Computed values

crystal	symmetry	theory	mean hole mass in r2SCAN [mₑ]	density-of-states mass of the electrons [mₑ]	electron mass in the lightest direction [mₑ]	electron mass in the heaviest direction [mₑ]	electrons' distance to the next band at their edge [eV]	density-of-states mass of the holes [mₑ]
BiAlTeO6	P6322, No. 182	a calculation of effective masses (r²SCAN on HSE06's structure, without spin-orbit coupling)	0.84	0.56	0.56	0.65	1.27	1.27
MgBe2N2	P-3m1	a calculation of effective masses (r²SCAN on HSE06's structure, without spin-orbit coupling)	1.30	2.18	0.47	1.36	2.33	2.30